Mg2Zr2Zn (I4/mmm) by optB86b-vdW -> cell volume per atom 20.3 Å^3/atom
intermetallic PtAg5 (P-6m2, No. 187) by HSE06 -> electronic density of states near the Fermi level (within about 0.2 eV) 0.245 states/eV per atom
Sn2SSe3 (Pm) by r²SCAN+D3(BJ) -> lowest q = 0 optical phonon frequency ν_opt (minus sign if imaginary) 66.15 cm⁻¹
barium hexafluorotitanate (Fm-3m, No. 225) by vdW-DF-cx -> formation energy -3.77 eV/atom
barium indate (C2/m, No. 12) by PET-OMAD-S (machine-learned potential) -> bulk modulus 74 GPa
hcp silver (P63/mmc, No. 194), +2.25% shear, axes [0001] and [11-20] by HSE06 -> electronic density of states near the Fermi level (within about 0.2 eV) 0.252 states/eV per atom, average electron speed at the Fermi level 14.53 10⁵ m/s, strain energy 0.231 meV atom⁻¹, τ 0.405 GPa
TaCoIrAl (Pmmm), on the lattice of TaRuIrAl by WC -> electronic density of states near the Fermi level (within about 0.2 eV) 0.676 states/eV per atom, average electron speed at the Fermi level 3.788 10⁵ m/s, spin polarization around the Fermi energy 25.70 %, largest local magnetic moment (spin contribution) 0.882 μ_B
intermetallic Sc2Cd (Cmcm, No. 63) by PET-OMat-S (machine-learned potential) -> bulk modulus 60 GPa